Within ωB97X-D3(BJ), gaseous FeCp(SiH3)(CO)2⁺ (doublet, cation of: dicarbonyl(cyclopentadienyl)(silyl)iron) is found to have a largest C–Fe–Si bond angle of 80 deg and a ∠Cp–Fe–Si of 111 deg.